Calculated properties

Cl2 Cs2 K1 O4 Rb1 [Cm] by BEEF-vdW => energy relative to the composition-weighted average of CsRbO$_{2}$Cl and CsKO$_{2}$Cl in their Cm forms 0.859 meV/atom